a Si vacancy near the interface of SiO2 on 4H-SiC(11-20), 3.8 Å into the 4H-SiC from interface 1, at a site bonded to 4 C
functional: HSE06
remark: one site in one model; the defect moves or rebonds away from this site; this method missed its lab check; includes rebonding
vertical level above valence band of 4H-SiC (charge 0 to -1): 3.12 eV
relaxation energy after the vertical transition (charge 0 to -1): 0.95 eV
vertical level above valence band of 4H-SiC (charge -1 to 0): 1.07 eV
relaxation energy after the vertical transition (charge -1 to 0): 1.10 eV
mass-weighted displacement ΔQ between the charge states (0/-1): 9.6 amu^½ Å